MS1 predicts that the V_Hf (q = 0) defect in tetragonal HfPt₂Si₂ (I4/mmm) (25-atom cell, from the pure elements) (remark: doubtful: it includes the strain energy of another functional's geometry) has a formation energy of 1.81 eV.